First-principles data

Calculations on a Ga atom (neighbours O at 1.85, 1.87, 1.96 and 2.06 Å; H at 1.67 Å; nearest metal Zn at 2.82 Å; 1.67 Å from the defect) at interstitial H (charge -1; as H on metal; nearest metals Ga at 1.7 Å, Ga at 1.8 Å, Ga at 2.5 Å, In at 2.8 Å and Ga at 3.2 Å) in a-InGaZnO4 (cooling rate 270 K/ps) with r2SCAN meta-GGA (remark: such values missed their lab check; a learned potential made the glass; usually not the lowest form at this charge; includes a lasting rearrangement of the glass) yield a ⁷¹Ga quadrupole coupling constant (C_Q) of 7.3 MHz and an electric-field-gradient (EFG) asymmetry η of 0.62.